Calculations on tetragonal Sc5RuPt4 in P4/mmm, No. 123 with r²SCAN yield a DOS(EF) of 0.46 per eV per atom.
Calculations on Sr6YCr(BO3)6 in R-3 with r2SCAN+U shifted to the HSE06 gap yield a refractive index extrapolated to infinite wavelength of 1.73, a high-frequency dielectric constant of 2.98, a refractive index at 589 nm of 1.74, a long-wavelength refractive-index anisotropy of 0.016, a double refraction for 589 nm light of 0.017 and an Abbe coefficient of 60.
Calculations on tetragonal LaZrTiIr2 in I-4m2, No. 119 with r²SCAN yield a lightness (L*) of 75, a colour parameter a* of 2, a CIELAB yellow-blue coordinate b* of 6 and a C* (CIELAB color) of 6.
With r²SCAN, we obtain for NiAgAu2 in P4/mmm a nearest-neighbour bond length d(Ni–Au) of 2.63 Å and a nearest-neighbour bond length d(Ag–Au) of 2.90 Å.